First-principles data

compound, symmetry, functional, solar absorptivity of a planar surface [%], negative of the ratio of the real to the imaginary part of the permittivity at 633 nm, optical reflectivity at a wavelength of 633 nm [%], visible light transmission (VLT) at 10 nm film thickness [%], polarised reflectance contrast ΔR at 633 nm [points], avg. imaginary dielectric constant from band-to-band transitions (800–2500 nm)
YRh4Al6, "P-6m2, hexagonal", r²SCAN, 35, 0.29, 59, 28, 14, 51.3